First-principles data

Task: estimate the ωB97M-V//ωB97X-D3(BJ) result for the gas-phase dissociative ionization e⁻ + Al(MeCp)Me2 → Al(MeCp)Me + CH3⁺ + 2 e⁻ (remark: not checked against measurements).
Answer: thermochemical threshold E_th(0 K) 13.13 eV

Task: estimate the B2GP-PLYP-D3(BJ)//ωB97X-D3(BJ) result for the gas-phase dissociative electron attachment e⁻ + GaMe2(vinyl) → GaMe2 + C2H3⁻ (remark: not checked against measurements).
Answer: thermochemical threshold E_th(0 K) 3.03 eV

Q: What does B2GP-PLYP-D3(BJ)//ωB97X-D3(BJ) give for the gas-phase dissociative electron attachment e⁻ + TaCl4(dmp) → TaCl4⁻ + dmp (dmp: 3-dimethylaminopropyl) (remark: not checked against measurements; a ground state's spin is unsure)?
A: The thermochemical threshold E_th(0 K) is 1.71 eV.

Q: What does ωB97M-V//ωB97X-D3(BJ) give for dissociative electron attachment to gas-phase ZnCl(OSiH₃) producing ZnCl⁻ and SiH₃O (remark: not checked against measurements)?
A: The thermochemical threshold E_th(0 K) is 2.19 eV.

Q: What does ωB97M-V//ωB97X-D3(BJ) give for the gas-phase dissociative electron attachment e⁻ + AlCl2(StBu) → AlCl2 + StBu⁻ (remark: not checked against measurements)?
A: The thermochemical threshold E_th(0 K) is 1.86 eV.

Task: estimate the B2GP-PLYP-D3(BJ)//ωB97X-D3(BJ) result for the gas-phase dissociative ionization e⁻ + AlH2(OtBu) → AlH2 + OtBu⁺ (rearranged) + 2 e⁻ (remark: not checked against measurements).
Answer: thermochemical threshold E_th(0 K) 10.87 eV

Q: What does CCSD(T)//ωB97X-D3(BJ) give for the gas-phase ion-pair formation e⁻ + IrF → Ir⁺ + F⁻ + e⁻ (remark: not checked against measurements; includes a large, rough spin-orbit shift; a ground state's spin is unsure)?
A: The thermochemical threshold E_th(0 K) is 9.35 eV.

Q: What does ωB97M-V//ωB97X-D3(BJ) give for the gas-phase dissociative ionization e⁻ + BMeCl → BCl + CH3⁺ + 2 e⁻ (remark: not checked against measurements)?
A: The thermochemical threshold E_th(0 K) is 12.44 eV.